* Fe12Ga2GeSi (space group I4/mmm): DFT-LDA (remark: doubtful: it includes the strain energy of another functional's geometry) mixing enthalpy with respect to P4/mmm Fe6GaSi and P4/mmm Fe6GaGe -0.148 meV per atom
* O8Ti3W (space group Immm), (001) surface, 10.0 Å thin film: HSE06 hybrid DFT (remark: doubtful: it includes the strain energy of another functional's geometry) surface energy σ 0.47 J/m^2